Computed values

Q: What does transition-state theory on rev-vdW-DF2//r2SCAN+rVV10 give for the reaction MoOCl4 → MoOCl3* + Cl* on bare Cu(111) (0.88 nm² cell, gas at 10 Pa) (remark: this method missed its lab check on sticking probabilities)?
A: The kB T² d ln k/dT for the reaction from the adsorbed state at 250 °C is 0.34 eV, the lg(k/s⁻¹) for the reaction starting from the adsorbed state, 250 °C is 9.6, the log10 of the reverse rate constant in s⁻¹ at 250 °C is 8.8 and the log10 of the forward turnover frequency in s⁻¹ at 250 °C, neglecting the reverse reaction is 4.2.

Q: What does transition-state theory on rev-vdW-DF2//r2SCAN+rVV10 give for the reaction aniline → NHPh* + H* (by N-H scission) on Co(0001), with a full layer of H in fcc hollows (0.84 nm² cell, gas at 10 Pa) (remark: this method missed its lab check on sticking probabilities)?
A: The kB T² d ln k/dT for the reaction from the adsorbed state at 250 °C is 1.88 eV, the lg(k/s⁻¹) for the reaction starting from the adsorbed state, 250 °C is -5.7, the log10 of the reverse rate constant in s⁻¹ at 250 °C is 12.1 and the log10 of the reactive sticking probability at 250 °C is -17.4.

Q: What does transition-state theory on r2SCAN+rVV10 give for the reaction N-H* + Ru(EtCp)(NC4H4) → N-Ru(EtCp)* + pyrrole (Ru(EtCp)(NC4H4) = (ethylcyclopentadienyl)(pyrrolyl)ruthenium) at a full inhibitor layer of acetylacetone (enol) (bound by Hacac + NH2* → C5H7O2* + NH3; 3.4 per nm²), less one molecule per cell, on NH₂/NH-terminated amorphous Si₃N₄ (4.3 NH₂/nm², 4.3 NH/nm²) (1.16 nm² surface unit cell, gas-phase pressure of 10 Pa) (remark: not checked against measurements; its edge-sharing tetrahedra may be unusually reactive; one patch of a glass that a learned potential made; the slab has a lower form; with estimated vibrations)?
A: The kB T² d ln k/dT for the reaction from the adsorbed state at 250 °C is 2.45 eV, the lg(A/s⁻¹) for the forward reaction of the adsorbed reactant, T = 250 °C is 12.2, the lg(k/s⁻¹) for the reaction starting from the adsorbed state, 250 °C is -11.4, the log10 of the reverse rate constant in s⁻¹ at 250 °C is 9.8, the Ea for desorption of the gaseous product (Arrhenius, 250 °C) is 0.70 eV and the log10(A_des / s⁻¹) for the gaseous product at 250 °C is 18.7.

Task: estimate the transition-state theory on r2SCAN+rVV10 result for the reaction TiCl4 → TiCl4* (between the inhibitors) at a full inhibitor layer of butanethiol (bound by BuSH → C4H9S* + ½ H2; 5.7 per nm²), less one molecule per cell, on bare Ru(0001) (1.57 nm² cell, gas at 10 Pa) (remark: not checked against measurements; each molecule is taken to wait as the bound ion; from a constrained structure, not a true saddle; the adsorbed precursor is ionized, so this holds only at about one per cell; the inhibitors move aside, over an unknown barrier; the top may be a constrained point on the way into the layer; with estimated vibrations).
Answer: kB T² d ln k/dT for the reaction from the adsorbed state at 250 °C 0.79 eV, lg(A/s⁻¹) for the forward reaction of the adsorbed reactant, T = 250 °C 12.1 and lg(k/s⁻¹) for the reaction starting from the adsorbed state, 250 °C 4.5

Task: estimate the transition-state theory on HSE06-D3(BJ)//r2SCAN+rVV10 result for the reaction O-H* + Ru(EtCp)2 → O-Ru(EtCp)* + EtCpH (Ru(EtCp)2 = bis(ethylcyclopentadienyl)ruthenium) at a full inhibitor layer of benzoic acid (bound by PhCOOH + OH* → C7H5O2* + H2O; 0.7 per nm²) on methylated a-SiO₂ representing SiOCH, with surface densities of 2.8 nm⁻² for Si-CH₃ and 1.4 nm⁻² for OH (1.45 nm² surface unit cell, gas-phase pressure of 10 Pa) (remark: not checked against measurements; an unconfirmed saddle; one patch of a glass that a learned potential made; the slab may have a lower form; with estimated vibrations).
Answer: kB T² d ln k/dT for the reaction from the adsorbed state at 250 °C 2.53 eV, lg(k/s⁻¹) for the reaction starting from the adsorbed state, 250 °C -11.1, log10 of the reverse rate constant in s⁻¹ at 250 °C 9.3 and log10 of the reactive sticking probability at 250 °C -22.7

Task: estimate the transition-state theory on HSE06-D3(BJ)//r2SCAN+rVV10 result for the reaction [C5H7O2]* + Hf(NMe2)4 → NMe2* + [C5H7O2]Hf(NMe2)3* (Hf(NMe2)4 = tetrakis(dimethylamido)hafnium) at a full inhibitor layer of acetylacetone (enol) (bound by Hacac + OH* → C5H7O2* + H2O; 3.3 per nm²) on a-HfO₂ with a surface OH coverage of 6.7 per nm² (1.19 nm² surface unit cell, gas-phase pressure of 10 Pa) (remark: not checked against measurements; from a constrained structure, not a true saddle; one patch of a glass that a learned potential made; with estimated vibrations).
Answer: kB T² d ln k/dT for the reaction from the adsorbed state at 250 °C 2.23 eV, lg(k/s⁻¹) for the reaction starting from the adsorbed state, 250 °C -12.7 and log10 of the reactive sticking probability at 250 °C -25.2

Task: estimate the transition-state theory on r2SCAN+rVV10 result for the reaction Ru(tmm)(CO)3 → Ru(tmm)(CO)2* + CO* (Ru(tmm)(CO)3 = tricarbonyl(trimethylenemethane)ruthenium) at a full inhibitor layer of butanethiol (bound by BuSH → C4H9S* + ½ H2; 5.9 per nm²) on bare Mo(110) (1.54 nm² cell, gas at 10 Pa) (remark: not checked against measurements; from a constrained structure, not a true saddle; the inhibitors move aside, over an unknown barrier; with estimated vibrations).
Answer: kB T² d ln k/dT for the reaction from the adsorbed state at 250 °C 3.03 eV, lg(A/s⁻¹) for the forward reaction of the adsorbed reactant, T = 250 °C 10.8, lg(k/s⁻¹) for the reaction starting from the adsorbed state, 250 °C -18.4 and log10 of the reactive sticking probability at 250 °C -33.3

Q: What does transition-state theory on HSE06-D3(BJ)//r2SCAN+rVV10 give for the reaction [C4H9O3P]H* + Hf(NMe2)4 → [C4H9O3P]Hf(NMe2)3* + HNMe2 (Hf(NMe2)4 = tetrakis(dimethylamido)hafnium) at a full inhibitor layer of butylphosphonic acid (bound by BuPO3H2 + OH* → PC4H10O3* + H2O; 5.6 per nm²), less one molecule per cell, on native copper oxide modeled as Cu₂O(100) with 5.6 bridging OH nm⁻² (1.43 nm² surface unit cell, gas-phase pressure of 10 Pa) (remark: not checked against measurements; a higher saddle may lie on the way; a surface atom is drawn up, over an unknown barrier; from a constrained structure, not a true saddle; includes a rearrangement of the surface; the reference layer relaxed to a lower form; the top may be a constrained point on the way into the layer; with estimated vibrations)?
A: The kB T² d ln k/dT for the reaction from the adsorbed state at 250 °C is 2.87 eV, the lg(k/s⁻¹) for the reaction starting from the adsorbed state, 250 °C is -17.7 and the log10 of the reactive sticking probability at 250 °C is -30.9.

Q: What does transition-state theory on optB88-vdW//r2SCAN+rVV10 give for the reaction O-H* + EtI → O-C2H5* + HI (EtI = iodoethane) on a-Al₂O₃ with a surface OH coverage of 7.2 per nm² (1.11 nm² surface unit cell, gas-phase pressure of 10 Pa) (remark: r2SCAN+rVV10 missed its lab check on sticking probabilities; one patch of a glass that a learned potential made; other bonds change too; the slab has a lower form)?
A: The kB T² d ln k/dT for the reaction from the adsorbed state at 250 °C is 0.78 eV, the lg(k/s⁻¹) for the reaction starting from the adsorbed state, 250 °C is 4.5, the log10 of the reverse rate constant in s⁻¹ at 250 °C is 11.9 and the log10 of the reactive sticking probability at 250 °C is -5.7.

Q: What does transition-state theory on ωB97M-V//r2SCAN+rVV10 give for the reaction Ru(chd)(CO)3 → Ru(chd)(CO)2* + CO (Ru(chd)(CO)3 = tricarbonyl(1,3-cyclohexadiene)ruthenium) on amorphous Ta2O5 with 4.7 OH per nm² (1.27 nm² cell, gas at 10 Pa) (remark: r2SCAN+rVV10 missed its lab check on sticking probabilities; a lower path may exist; one patch of a glass that a learned potential made; the slab has a lower form)?
A: The kB T² d ln k/dT for the reaction from the adsorbed state at 250 °C is 1.60 eV, the lg(k/s⁻¹) for the reaction starting from the adsorbed state, 250 °C is -2.3, the log10 of the reverse rate constant in s⁻¹ at 250 °C is 8.2 and the log10 of the reactive sticking probability at 250 °C is -10.6.

Task: estimate the transition-state theory on rev-vdW-DF2//r2SCAN+rVV10 result for the reaction HCOOH → CHO2* + H* (by C-H scission) on bare W(110) slab (1.13 nm² surface unit cell, gas-phase pressure of 10 Pa) (remark: this method missed its lab check on sticking probabilities).
Answer: kB T² d ln k/dT for the reaction from the adsorbed state at 250 °C 0.40 eV, lg(k/s⁻¹) for the reaction starting from the adsorbed state, 250 °C 10.0, log10 of the reverse rate constant in s⁻¹ at 250 °C 4.4 and log10 of the reactive sticking probability at 250 °C 0.0

Task: estimate the transition-state theory on r2SCAN+rVV10 result for the reaction SiH3Cl → SiH3* + Cl* on clean p(2×2)-reconstructed Si(100) surface with asymmetric dimers (1.18 nm² surface unit cell, gas-phase pressure of 10 Pa) (remark: this method missed its lab check on sticking probabilities; a lower path may exist; with estimated vibrations).
Answer: kB T² d ln k/dT for the reaction from the adsorbed state at 250 °C 0.15 eV, lg(A/s⁻¹) for the forward reaction of the adsorbed reactant, T = 250 °C 11.7, lg(k/s⁻¹) for the reaction starting from the adsorbed state, 250 °C 10.3, log10 of the reverse rate constant in s⁻¹ at 250 °C -7.5 and log10 of the reactive sticking probability at 250 °C -1.4

Q: What does transition-state theory on r2SCAN+rVV10 give for the reaction [C4H9S]* + WCl5 → Cl* + [C4H9S]WCl4 at a full inhibitor layer of butanethiol (bound by BuSH → C4H9S* + ½ H2; 5.6 per nm²), less one molecule per cell, on bare TiN(100) (1.78 nm² cell, gas at 10 Pa) (remark: not checked against measurements; from a constrained structure, not a true saddle; its electronic state is in doubt; the reference layer relaxed to a lower form; the top may be a constrained point on the way into the layer; with estimated vibrations)?
A: The kB T² d ln k/dT for the reaction from the adsorbed state at 400 °C is 0.82 eV, the lg(A/s⁻¹) for the forward reaction of the adsorbed reactant, T = 400 °C is 12.2 and the lg(k/s⁻¹) for the reaction starting from the adsorbed state, 400 °C is 6.0.

Q: What does transition-state theory on HSE06-D3(BJ)//r2SCAN+rVV10 give for the reaction Ru(tmm)(CO)3 → Ru(tmm)(CO)2* + CO (Ru(tmm)(CO)3 = tricarbonyl(trimethylenemethane)ruthenium) at a full inhibitor layer of bis(dimethylamino)dimethylsilane (bound by SiMe2(NMe2)2 + H* → SiC4H12N* + C2H7N; 2.0 per nm²) on a-TiO₂ with a surface OH coverage of 4.1 per nm² (1.46 nm² surface unit cell, gas-phase pressure of 10 Pa) (remark: not checked against measurements; one patch of a glass that a learned potential made; with estimated vibrations)?
A: The kB T² d ln k/dT for the reaction from the adsorbed state at 250 °C is 2.04 eV, the lg(k/s⁻¹) for the reaction starting from the adsorbed state, 250 °C is -6.9, the log10 of the reverse rate constant in s⁻¹ at 250 °C is 9.8, the Ea for desorption of the gaseous product (Arrhenius, 250 °C) is 0.17 eV, the common logarithm of k_des in s⁻¹ for the volatile product at 250 °C is 12.7 and the log10 of the reactive sticking probability at 250 °C is -19.1.

Task: estimate the transition-state theory on rev-vdW-DF2//r2SCAN+rVV10 result for the reaction HfCl4 → HfCl3* + Cl* at a full inhibitor layer of acetylacetone (enol) (bound by Hacac → C5H7O2* + H*; 2.6 per nm²) on bare C54 TiSi₂(001) surface (1.57 nm² surface unit cell, gas-phase pressure of 10 Pa) (remark: not checked against measurements; an unconfirmed saddle; other bonds change too; the inhibitors move aside, over an unknown barrier; the slab has a lower form; with estimated vibrations).
Answer: kB T² d ln k/dT for the reaction from the adsorbed state at 250 °C 1.01 eV, lg(k/s⁻¹) for the reaction starting from the adsorbed state, 250 °C 3.4, log10 of the reverse rate constant in s⁻¹ at 250 °C 9.3 and log10 of the forward turnover frequency in s⁻¹ at 250 °C, neglecting the reverse reaction -7.4

Task: estimate the transition-state theory on r2SCAN+rVV10 result for the reaction Mo(CO)6 → Mo(CO)5* + CO on H-passivated 4H-SiC(0001) with one H atom per top-layer Si (0.98 nm² surface unit cell, gas-phase pressure of 10 Pa) (remark: this method missed its lab check on sticking probabilities; on the hexagonally stacked one of this polytype's two terraces; the saddle may be that of another motion).
Answer: kB T² d ln k/dT for the reaction from the adsorbed state at 250 °C 1.58 eV, lg(A/s⁻¹) for the forward reaction of the adsorbed reactant, T = 250 °C 13.9, lg(k/s⁻¹) for the reaction starting from the adsorbed state, 250 °C -1.3, log10 of the reverse rate constant in s⁻¹ at 250 °C 6.9 and log10 of the reactive sticking probability at 250 °C -16.0